Computed values

[PBE0-D3(BJ)] gaseous [Sr(NEt2)2]2: shortest Sr–N bond distance between the central atom and a ligand = 2.369 Å, d_max(Sr-N), center to ligand = 2.778 Å, IAO atomic charge at the Sr center = 1.77 e, QTAIM atomic charge q(Sr) at the central atom = 1.57 e, interatomic distance between the two central atoms = 3.267 Å